Simulation summary

According to optB88-vdW//rev-vdW-DF2, O<sub>2</sub>(a) → 2 O(a) over Ir(100) (remark: the same calculation in rev-vdW-DF2 missed its lab check; it probably has a faster way to split) has an activation energy from the adsorbed reactant of 0.06 eV and an energy of the activated complex relative to the reactant in the gas phase of -1.96 eV.

According to rev-vdW-DF2, H<sub>2</sub>O* dissociation to OH* and H* on the Ru(10-15) surface at a Cp precoverage of 1.8 nm⁻² (surface cell area 1.69 nm²) (remark: this method missed its lab check on clean surfaces' barriers) has an activation energy from the adsorbed reactant of 0.62 eV and a reverse reaction barrier with respect to separately adsorbed products of 1.68 eV.

According to optB88-vdW//rev-vdW-DF2, the elementary step CH<sub>3</sub>CH<sub>2</sub>OH* → CH<sub>3</sub>CHOH* + H* on the Rh(111) surface precovered by 2.5 Me-amd nm⁻² (1.57 nm² cell, Me-amd: N,N'-dimethylacetamidinate) (remark: the same calculation in rev-vdW-DF2 missed its lab check on clean surfaces' barriers) has an activation energy from the adsorbed reactant of 0.90 eV and a reverse reaction barrier with respect to separately adsorbed products of 0.81 eV.